First-principles data

We ran GGA-PBE on a 2D sheet of NbWReS6 (niobium tungsten rhenium sulfide) and found that its electron affinity is 4.4 eV.
We ran GGA-PBE on ordered NbW0.5Mo0.5O4 (C2/m) ((100) plane strained biaxially by +0.8%) and found that its maximum first-shell Mo–neighbour separation r_max is 2.083 Å and its perpendicular strain ε⊥ along the (100) normal is -0.939 %.